Crystal & Space group & Case & Theory & Result \\
\hline
LiAg$_{3}$Np$_{2}$S$_{6}$ & C2/m & neptunium-237 Mössbauer spectra & r2SCAN & isomer shift against NpAl2 (Np) 0.00 mm/s \\
Rb2Cr2NpS6 & C2/m & 237Np Mössbauer spectrum & r2SCAN & isomer shift against NpAl2 (Np) -5 mm/s \\
Bi$_{2}$NpO$_{6}$ & Pnnm & neptunium-237 Mössbauer spectra & r2SCAN & isomer shift against NpAl2 (Np) -57 mm/s \\
CsSrNpBr$_{6}$ & P$\bar{3}$1c & neptunium-237 Mössbauer spectra & r2SCAN & isomer shift against NpAl2 (Np) 29 mm/s \\
InNpCl$_{5}$ & C2/c & neptunium-237 Mössbauer spectra & r2SCAN & isomer shift against NpAl2 (Np) -2 mm/s \\
Tl$_{3}$NpSb$_{2}$Te$_{6}$ & C2/m & neptunium-237 Mössbauer spectra & r²SCAN+rVV10 & isomer shift against NpAl2 (Np) 21 mm/s \\
NpCm$_{2}$N$_{4}$ & Pbam & neptunium-237 Mössbauer spectra & r2SCAN & isomer shift against NpAl2 (Np) -46 mm/s \\
CsRb2Np3O12 & R-3m & 237Np Mössbauer spectrum & r2SCAN & isomer shift against NpAl2 (Np) -79 mm/s; quadrupole coupling (Np) 224.94 mm/s; field gradient Vzz (Np) 115 ×10²¹ V/m²; field gradient's asymmetry (Np) 0.17 \\